Simulation summary

crystal  space group  case  method  remark  result  experiment
trigonal ordered Ge<sub>0.75</sub>Sn<sub>0.25</sub>  P-3m1  -  MACE-MPA-0 (machine-learned potential)  -  E<sub>f</sub> 0.0 eV per atom  -
YScInN3  Imm2  (100) surface, 8.4 Å film  PBE+rVV10L  -  work function φ 3.9 eV  -
α-AlF<sub>3</sub>  R-3c  -  WC  -  calculated E<sub>gap</sub> 7.5 eV  band gap = 11.0 eV (approximate value)
rhombohedral GaSc<sub>3</sub>O<sub>6</sub>  R-3  Pb incorporated on the Sc sublattice (site 1 of 2), site fraction 1/12  PBE  -  substitution energy E<sub>sub</sub> 7.7 eV  -
Ca4PAsI2  C2/m  (010) surface, 6.5 Å film  PBE  -  surface energy γ 0.7 J m⁻²  -
(10-10) hexagonal SrIn<sub>2</sub> surface  P6<sub>3</sub>/mmc  8.7-Å-thick slab  PBEsol  -  near-Fermi-level density of states (DOS, window half-width ≈ 0.2 eV) 0.851 states/eV per atom  -
monoclinic B<sub>2</sub>NAs  C2/m  -  PBE  -  near-Fermi-level density of states (DOS, window half-width ≈ 0.2 eV) 0.142 states/eV per atom  -
(001) cubic CrSi surface  P2<sub>1</sub>3  9.2-Å-thick slab  PBE  doubtful  near-Fermi-level density of states (DOS, window half-width ≈ 0.2 eV) 0.807 states/eV per atom; spin polarization near the Fermi level 14.35 %; maximum site-projected spin moment 1.764 μ_B  -
(11-20) hexagonal CoNi surface  P-6m2  8.6-Å-thick slab  r2SCAN  -  work function φ 4.4 eV  -
Li2AgSb  Cmcm  (100) surface, 4.0 Å film  SCAN  -  E<sub>vac</sub> − E<sub>VBM</sub> 3.1 eV  -
(100) tetragonal Co<sub>2</sub>ZrSi<sub>2</sub> surface  I4/mmm  7.4-Å-thick slab  LDA  -  near-Fermi-level density of states (DOS, window half-width ≈ 0.2 eV) 1.008 states/eV per atom  -
LiCuHBr  R3m  -  PBEsol  -  calculated smallest direct gap 1.871 eV  -
trigonal Co<sub>4</sub>Ag<sub>5</sub>Sn<sub>3</sub>  P3m1  -  PBEsol  -  total magnetic moment per atom 0.4 μ_B/atom  -
tetragonal BaLi<sub>2</sub>GeSe<sub>4</sub>  I-42m  -  PBEsol  -  electron band mass 0.37 m_0  -
(11-20) hexagonal CaFCl surface  P6<sub>3</sub>/mmc  3.9-Å-thick slab  r2SCAN  -  calculated E<sub>gap</sub> 6.2 eV  -
(100) orthorhombic PtNiGe surface  Pmmn  7.0-Å-thick slab  vdW-DF-C09  doubtful: it includes the strain energy of another functional's geometry  surface energy γ 1.8 J m⁻²  -